V2AlC MAX phase (space group P63/mmc), Mo substituting for V, 1 in 16 / PET-OMat-S (machine-learned potential) / substitution energy E<sub>sub</sub>: 0.60 eV
Ga<sub>5</sub>AlN<sub>6</sub> (space group Cm), oxygen-for-nitrogen substitution (site 3 of 6), 1/18 substitution / DFT-PBEsol / substitution energy E<sub>sub</sub>: -0.59 eV
Pt<sub>2</sub>HgSe<sub>3</sub> (space group P-3m1), indium-for-platinum substitution (4-fold site), 1/12 substitution / DFT (LDA) / substitution energy E<sub>sub</sub>: 0.51 eV
cubic strontium titanate, barium-for-strontium substitution, 1/8 substitution / BLYP (remark: doubtful: it includes the strain energy of another functional's geometry) / substitution energy E<sub>sub</sub>: 0.61 eV
Hf<sub>2</sub>CN (space group P4/mmm), oxygen-for-nitrogen substitution, 1/8 substitution / SevenNet-l3i5 (machine-learned potential) / substitution energy E<sub>sub</sub>: -1.33 eV
ordered W<sub>0.5</sub>Mo<sub>0.5</sub>STe (space group P3m1), vanadium-for-tungsten substitution, 1/4 substitution / DFT-PBE (remark: doubtful: it includes the strain energy of another functional's geometry) / substitution energy E<sub>sub</sub>: -0.62 eV
alpha-silicon nitride, sulfur-for-nitrogen substitution (site 2 of 4), 1/16 substitution / PBE+D3 (remark: doubtful: it includes the strain energy of another functional's geometry) / substitution energy E<sub>sub</sub>: 5.91 eV
B20 cobalt monosilicide (space group P2<sub>1</sub>3), tin-for-silicon substitution, 1/16 substitution / PW91 (remark: doubtful: it includes the strain energy of another functional's geometry) / substitution energy E<sub>sub</sub>: 2.32 eV
CuPt-ordered InP<sub>0.5</sub>As<sub>0.5</sub>, lead-for-indium substitution (next to 3 As and 1 P), 1/14 substitution / DFT-PBE (remark: doubtful) / substitution energy E<sub>sub</sub>: 0.99 eV
BiAl3O6 (space group #146), substitutional tin on the bismuth site, 1 out of 4 / PBE+D3(BJ) (remark: doubtful: it includes the strain energy of another functional's geometry) / substitution energy E<sub>sub</sub>: 0.09 eV
ordered In<sub>0.75</sub>Ga<sub>0.25</sub>P<sub>0.125</sub>As<sub>0.875</sub> (space group Pm), zinc-for-gallium substitution (next to 3 As and 1 P), 1/4 substitution / DFT-r2SCAN / substitution energy E<sub>sub</sub>: 0.77 eV
La<sub>3</sub>YO<sub>6</sub> (space group P3m1), arsenic-for-oxygen substitution (site 4 of 6), 1/18 substitution / SevenNet-l3i5 (machine-learned potential) / substitution energy E<sub>sub</sub>: 5.40 eV
BaSrZr2O6 (space group I-42m), Ta substituting for Zr, 1 in 8 / DFT-PBEsol / substitution energy E<sub>sub</sub>: 2.16 eV
D03 Cu3Al (space group Fm-3m), Pt substituting for Cu (next to 4 Al and 4 Cu), 1 in 24 / DFT (LDA) / substitution energy E<sub>sub</sub>: -1.12 eV
Cd4SeTe3 (space group Pm), In substituting for Cd (site 2 of 4), 1 in 16 / PBEsol+D3(BJ) (remark: doubtful: it includes the strain energy of another functional's geometry) / substitution energy E<sub>sub</sub>: 0.48 eV
ordered Mg<sub>0.25</sub>Zn<sub>0.75</sub>S<sub>0.75</sub>Te<sub>0.25</sub> (space group P3m1), phosphorus-for-tellurium substitution, 1/4 substitution / MACE-MPA-0 (machine-learned potential) / substitution energy E<sub>sub</sub>: 0.43 eV
γ-sodium ferrite, nickel-for-iron substitution, 1/8 substitution / DFT-r2SCAN / substitution energy E<sub>sub</sub>: 2.11 eV
ordered Ge<sub>0.25</sub>Si<sub>0.75</sub> (space group P2/m), phosphorus-for-silicon substitution (next to 1 Ge and 3 Si), 1/24 substitution / r2SCAN+SOC (remark: doubtful: it includes the strain energy of another functional's geometry) / substitution energy E<sub>sub</sub>: 0.35 eV
beta-NaFeO2-type magnesium silicon nitride, silver-for-magnesium substitution, 1/8 substitution / PET-OMat-S+D3(BJ) (machine-learned potential) / substitution energy E<sub>sub</sub>: 4.56 eV
Hf3Zr2N5 (space group C2/m), O substituting for N (next to 6 Hf), 1 in 15 / DFT-PBEsol (remark: doubtful: it includes the strain energy of another functional's geometry) / substitution energy E<sub>sub</sub>: -0.95 eV
InBP<sub>2</sub> (space group R3m), silicon-for-phosphorus substitution (4-fold site), 1/14 substitution / DFT-PBE / substitution energy E<sub>sub</sub>: 1.31 eV
ZrTi2PtSi4 (space group Pm), Al substituting for Si (site 1 of 4), 1 in 16 / revTPSS (remark: doubtful: it includes the strain energy of another functional's geometry) / substitution energy E<sub>sub</sub>: 0.27 eV
TiSiC2 (space group P3m1), Fe substituting for Si (site 4 of 4), 1 in 12 / DFT-r2SCAN / substitution energy E<sub>sub</sub>: 2.86 eV
Al2PSb (space group P-4m2), Sn substituting for Sb, 1 in 8 / DFT-PBE (remark: doubtful) / substitution energy E<sub>sub</sub>: 1.30 eV
TaSe<sub>2</sub> (tantalum diselenide) (space group P6<sub>3</sub>/mmc), bismuth-for-selenium substitution, 1/16 substitution / PBE+D3(BJ) / substitution energy E<sub>sub</sub>: 1.84 eV
Ta<sub>2</sub>VB<sub>6</sub> (space group R-3m), niobium-for-vanadium substitution, 1/4 substitution / DFT-PBE / substitution energy E<sub>sub</sub>: -0.08 eV
Mg<sub>2</sub>Cd<sub>4</sub>Se<sub>3</sub>Te<sub>3</sub> (space group P3m1), gallium-for-cadmium substitution (site 2 of 4), 1/12 substitution / MACE-MPA-0 (machine-learned potential) / substitution energy E<sub>sub</sub>: 0.77 eV
Ti<sub>4</sub>NbN<sub>5</sub> (space group C2/m), oxygen-for-nitrogen substitution (next to 2 Nb and 4 Ti), 1/15 substitution / SevenNet-l3i5 (machine-learned potential) / substitution energy E<sub>sub</sub>: -1.16 eV
ordered GeS<sub>0.5</sub>Se<sub>0.25</sub>Te<sub>0.25</sub> (space group Pm), iodine-for-tellurium substitution, 1/4 substitution / r2SCAN+rVV10 / substitution energy E<sub>sub</sub>: 0.47 eV
ordered Hf<sub>0.5</sub>Zr<sub>0.5</sub>O<sub>2</sub> (space group P-4m2), bismuth-for-zirconium substitution, 1/4 substitution / revPBE (remark: doubtful: it includes the strain energy of another functional's geometry) / substitution energy E<sub>sub</sub>: 7.95 eV
Y4HfZrO10 (space group Amm2), Sc substituting for Y (site 1 of 2), 1 in 8 / DFT-PBE / substitution energy E<sub>sub</sub>: 0.32 eV
HfTa<sub>3</sub>C<sub>4</sub> (space group Pm-3m), phosphorus-for-carbon substitution (next to 2 Hf and 4 Ta), 1/16 substitution / PET-MAD-S 1.6 (machine-learned potential) / substitution energy E<sub>sub</sub>: 1.53 eV